Task: estimate the r2SCAN result for YbRu₂Si₂ (space group I4/mmm) (remark: doubtful: the average over energy may be far from the value at the Fermi level itself, and can even change the other way).
Answer: D(E) averaged from about 0.4 eV below to about 0.4 eV above EF 2.936 states/eV per atom

Q: What does HSE06 give for a neutral Pt-on-Rh antisite (site 1 of 2) in RuRh2Pt (space group I-4m2) (32-atom cell)?
A: The D(E) averaged from about 0.4 eV below to about 0.4 eV above EF is 0.880 states/eV per atom.

Q: What does HSE06 give for neutral Ru on the Ni site (site 1 of 2) in Y₄RuNi₃ (space group P4/mmm) (32-atom cell)?
A: The D(E) averaged from about 0.4 eV below to about 0.4 eV above EF is 0.452 states/eV per atom.

Task: estimate the EV93 result for neutral Pd on the Ag site (site 3 of 3) in Pd₃Ag₅ (space group Cmmm) (32-atom cell).
Answer: D(E) averaged from about 0.4 eV below to about 0.4 eV above EF 0.442 states/eV per atom

Q: What does PBEsol give for a Pd substitutional on Ni (site 1 of 4) in IrPt₄Ni₇ (space group P3̄m1) (3.57% Pd)?
A: The D(E) averaged from about 0.4 eV below to about 0.4 eV above EF is 1.464 states/eV per atom, the spin polarization near the Fermi level is -42.33 %, the total spin magnetic moment of the cell is 19.82 Bohr magnetons and the largest on-site spin moment is 0.803 Bohr magnetons.

Q: What does r2SCAN give for VMnFeAl (space group F4̄3m) (remark: doubtful)?
A: The D(E) averaged from about 0.4 eV below to about 0.4 eV above EF is 0.587 states/eV per atom, the spin polarization near the Fermi level is -87.88 % and the largest on-site spin moment is 1.465 Bohr magnetons.

Q: What does r2SCAN give for Sn substituting for Mg in BaMg2Ge2 (space group I4/mmm) (1 in 10)?
A: The D(E) averaged from about 0.4 eV below to about 0.4 eV above EF is 0.349 states/eV per atom.

Q: What does N12 give for CoSn4 (space group Ccce) (remark: doubtful)?
A: The D(E) averaged from about 0.4 eV below to about 0.4 eV above EF is 0.452 states/eV per atom.

Task: estimate the r2SCAN result for an Al substitutional on Ga in Sr₂RuGa (space group R3m) (14.3% Al).
Answer: D(E) averaged from about 0.4 eV below to about 0.4 eV above EF 0.648 states/eV per atom

Q: What does r2SCAN give for Au substituting for Ni (site 2 of 4) in MnFe6Ni7 (space group P4/mmm) (14.3% Au)?
A: The D(E) averaged from about 0.4 eV below to about 0.4 eV above EF is 0.588 states/eV per atom, the spin polarization near the Fermi level is -51.93 % and the largest on-site spin moment is 3.555 Bohr magnetons.

Task: estimate the HSE06 result for a neutral vacancy on the Se sublattice in Y₄TeSe₂ (space group R3̄m) (28-atom cell).
Answer: D(E) averaged from about 0.4 eV below to about 0.4 eV above EF 0.527 states/eV per atom

Task: estimate the HSE06 result for TaNi7 (space group P-6m2).
Answer: D(E) averaged from about 0.4 eV below to about 0.4 eV above EF 0.733 states/eV per atom